aqueous [ZrF2(OH)3(H2O)]⁻, octahedral, singlet; B3LYP-D4/C-PCM with no outer waters; smallest bond length between Zr and F: 2.038 Å; maximum Zr–F bond length: 2.046 Å; length of the shortest Zr–OH bond: 2.024 Å; longest Zr–OH bond length: 2.064 Å; d(Zr–OH2): 2.405 Å